DFT results

When a (0 0 1)-oriented monoclinic Cs2GaH3P4O14 surface [P21/c] (outermost layer O, subsurface H, from the bulk band edges) is calculated with r2SCAN, the ionization energy is 6.1 eV.

We ran r2SCAN on a (1 0 1) slab of lenaite (AgFeS2) (outermost layer Ag, subsurface S, from the bulk band edges) and found that its ionization energy is 5.9 eV.

We ran r2SCAN on a neutral Ir vacancy in L12 ZrIr3 [Pm-3m] (Ir-rich) and found that its unrelaxed defect formation energy is 3.03 eV and its ΔM_net is 0.0 μB.

When Ge on Si's site next to interstitial H in 4H-SiC [P63mc] is calculated with HSE06, the (+/-) thermodynamic transition level above the valence band edge is 1.81 eV and the (+/-) thermodynamic transition level below the conduction band edge is 1.33 eV.

We ran r2SCAN on Mg_Hf-Sc_Hf in orthorhombic HfO2 [Pca21] (remark: the host may rearrange around Mg_Hf–Sc_Hf(+1); the host may rearrange around Mg_Hf(+1)) and found that its complex binding energy (Mg_Hf^+ + Sc_Hf^0 ⇌ (Mg_Hf-Sc_Hf)^+, isolated defects minus complex) is 0.66 eV.

When a (1 0 0)-oriented tetragonal Zr3Al2 surface [P42/mnm] (outermost layer half a plane of Zr, subsurface 2 Al) is calculated with r2SCAN, the surface energy is 1.9 J m-2.

We ran HSE06 on the (110) surface of GaAl3P4 [P-43m] (ending in GaAlP2 over Al2P2, from the bulk band edges) and found that its electron affinity (EA) is 3.8 eV.

When V_O in hexagonal Sr4Ta2O9 [P63/m] (Wyck. 12i, x/a = 0.08, y/b = 0.35, z/c = 0.6) is calculated with r2SCAN with HSE06 band edges, the unpaired electron count at charge +2 is 0.00, the unpaired electron count at charge +1 is 1, the unpaired electron count at charge 0 is 0.00, the unpaired electron count at charge -1 is 1 and the unpaired electron count at charge -2 is 0.00.

When rhombohedral PaNBr [R-3m] is calculated with r2SCAN+rVV10, the mean atomic volume is 22 Å³ per atom.

We ran r2SCAN on Nd2O2Se [P-3m1] and found that its E_f is -3.3 eV per atom.

When V_Cl in monoclinic Pb(OH)Cl [C2/m] (in the growth limit that most favours this defect) is calculated with r2SCAN+rVV10 with HSE06 band edges, the formation energy ΔE_f with the Fermi level at the center of the bandgap is 0.54 eV.

When the Bi–Ni exchange defect in orthorhombic NiBi [Cmcm] (charge: 0) is calculated with r2SCAN, the antisite pair formation energy (nearby sites) is 2.44 eV.